{"compound": "rhombohedral Sn2Pb2S3Se", "space_group": "R-3m", "system": "-4.5% uniaxial deformation along [0001], cell otherwise fixed", "method": "GGA-PBEsol", "energy relative to the unstrained structure [meV atom⁻¹]": 13.90, "σ_uniaxial (tensile > 0) [GPa]": -3.964}
{"compound": "CuPtAl2", "space_group": "Cmmm", "method": "GGA-PBEsol", "remark": "doubtful: it relaxed to a cell whose proportions differ from the given one's by over 8%", "bulk modulus [GPa]": 167}
{"compound": "monoclinic AlGaIn2N4", "space_group": "Pm", "method": "PBEsol+SOC", "remark": "doubtful: it includes the strain energy of another functional's geometry", "formation energy per atom [eV/atom]": -0.45}
{"compound": "rhombohedral Ge9Si5", "space_group": "R3m", "method": "r²SCAN", "formation energy per atom [eV/atom]": 0.01}
{"compound": "CaRh3SiGe", "space_group": "P-6m2", "method": "PET-OMAD-S (machine-learned potential)", "lowest ω_opt(Γ) (< 0 if imaginary) [1/cm]": 82.35}
{"compound": "BiAlO3", "space_group": "P4mm", "system": "at 20 GPa", "method": "PBEsol+D3(BJ)", "atomic volume [Å³/atom]": 9.7}
{"compound": "trigonal Ag2CaS2", "space_group": "P-3m1", "method": "r²SCAN", "elastic stiffness constant C13 [GPa]": 45.82, "elastic stiffness constant C33 [GPa]": 98.62, "elastic stiffness constant C44 [GPa]": 32.51, "ν_VRH": 0.306, "speed of sound (longitudinal, polycrystalline) [km s⁻¹]": 4.522, "transverse sound velocity vt of the polycrystalline aggregate [km s⁻¹]": 2.389}
{"compound": "tetragonal Ba4AsBiO", "space_group": "I4mm", "method": "HISS", "effective mass of electrons [m_0]": 0.26}
{"compound": "AgCuGa2TeS3", "space_group": "Cm", "method": "PET-MAD-S 1.6+D3(BJ) (machine-learned potential)", "transverse sound velocity vt of the polycrystalline aggregate [km s⁻¹]": 2.231, "elastic Debye temperature θD [K]": 267.7}
{"compound": "ZrNb2ReS8", "space_group": "P3m1", "system": "+0.8% biaxial strain in the (0001) plane", "method": "rVV10", "near-EF spin polarization [%]": -8.08, "maximum local spin moment [Bohr magnetons]": 0.342, "energy relative to the unstrained structure [meV atom⁻¹]": 1.746, "average in-plane stress (σxx + σyy)/2 (tensile > 0) [GPa]": 1.716}
{"compound": "ReB2-type OsB2", "method": "PET-OMAD-S (machine-learned potential)", "remark": "without LO-TO splitting", "highest phonon wavenumber at q = 0 (without LO–TO splitting) [1/cm]": 698}
{"compound": "Cu3BS4", "space_group": "I-42m", "method": "PBEsol+DMFT", "maximum long-time d-shell magnetic moment in the paramagnetic phase [Bohr magnetons]": 0.034, "maximum instantaneous local moment of a d shell [Bohr magnetons]": 0.464, "m*/m_band": 1.021}
{"compound": "Sr3PbO4", "space_group": "Amm2", "method": "vdW-DF2", "theoretical Eg^dir [eV]": 1.959}
{"compound": "triclinic SnAlAgTeS3", "space_group": "P1", "method": "MACE-MPA-0+D3(BJ) (machine-learned potential)", "bulk modulus [GPa]": 34}
{"compound": "KF3", "space_group": "R-3m", "method": "HSE", "theoretical Eg^dir [eV]": 4.594}
{"compound": "rhombohedral Al4InPSb4", "space_group": "R3m", "system": "in the GaAl4PSb4 lattice", "method": "r²SCAN", "remark": "without LO-TO splitting", "highest phonon wavenumber at q = 0 (without LO–TO splitting) [1/cm]": 438}
{"compound": "orthorhombic Zn2Ca2AsS2Cl", "space_group": "Imm2", "method": "GGA-PBEsol", "remark": "doubtful", "average electronic part of the relative permittivity": 8.518, "static refractive index n(0) averaged over directions": 2.918}
{"compound": "Au3Zn", "space_group": "P-6m2", "method": "GGA-PBEsol", "DOS within ~0.2 eV of EF [states/eV per atom]": 0.306, "average electron speed at the Fermi level [10⁵ m/s]": 9.725, "GH [GPa]": 27.67, "Hill-averaged Young's modulus [GPa]": 78.39, "elastic stiffness constant C11 [GPa]": 177.2, "elastic stiffness constant C12 [GPa]": 143.3}
{"compound": "cubic RuSr2H6", "space_group": "Fm-3m", "system": "+3% equibiaxial strain in (001)", "method": "HSE", "theoretical Eg^dir [eV]": 3.614}
{"compound": "rhombohedral In3PO7", "space_group": "R3m", "method": "r2SCAN+rVV10", "theoretical energy gap [eV]": 2.75}
{"compound": "rhombohedral Al2In3P2Sb3", "space_group": "R3m", "system": "+3% equibiaxial strain in (0001)", "method": "PBEsol0", "theoretical energy gap [eV]": 0.95}
{"compound": "orthorhombic Rh2Cr", "space_group": "Immm", "system": "in the MoRh2 lattice", "method": "DFT-LDA", "net magnetic moment μ [Bohr magnetons per atom]": 0.00}
{"compound": "monoclinic CoIrSi2", "space_group": "P21", "method": "MACE-MPA-0 (machine-learned potential)", "lowest ω_opt(Γ) (< 0 if imaginary) [1/cm]": 94.13}
{"compound": "tetragonal ZnMg2BeTe4", "space_group": "P-42m", "method": "r²SCAN", "remark": "doubtful", "effective mass of electrons [m_0]": 0.22}
{"compound": "orthorhombic ZrCdO3", "space_group": "Pnma", "method": "r2SCAN+D3(BJ)-ATM", "remark": "without LO-TO splitting", "highest phonon wavenumber at q = 0 (without LO–TO splitting) [1/cm]": 758}
{"compound": "rhombohedral GaScRb2Br6", "space_group": "R-3", "method": "PET-OMAD-S (machine-learned potential)", "formation energy per atom [eV/atom]": -1.63}
{"compound": "tetragonal AlCs2Cl5", "space_group": "P4/mmm", "method": "GGA-PBEsol", "atomic volume [Å³/atom]": 32.3}
{"compound": "orthorhombic In3Al5", "space_group": "Amm2", "method": "r²SCAN", "remark": "doubtful: it relaxed to a cell whose proportions differ from the given one's by over 8%", "DOS within ~0.4 eV of EF [states/eV per atom]": 0.413, "maximum zone-centre vibrational frequency of the computational cell [1/cm]": 331.8, "alloy formation energy referenced to the P63/mmc phases of aluminum and indium [meV atom⁻¹]": 172.9}
{"compound": "rhombohedral Al2Ga3P2Sb3", "space_group": "R3m", "method": "r²SCAN", "formation energy per atom [eV/atom]": -0.35}
{"compound": "hexagonal SrBa2Cl6", "space_group": "P-62m", "system": "under +3% shear between [1-100] and [0001]", "method": "B3LYP", "theoretical energy gap [eV]": 6.07}
{"compound": "orthorhombic CsBrF2", "space_group": "Pnnm", "system": "+1% equibiaxial strain in (010)", "method": "r²SCAN", "lowest ω_opt(Γ) (< 0 if imaginary) [1/cm]": 25.79, "average electronic part of the relative permittivity": 2.257, "static refractive index n(0) averaged over directions": 1.502}
{"compound": "Li2CaBr4", "space_group": "C2/m", "method": "rev-vdW-DF2", "effective mass of electrons [m_0]": 0.35}